First-principles data

* Mg10TlGa [C2], -1.5% biaxial strain in the (001) plane: DFT (PBE) average volume per atom 22.1 A^3/atom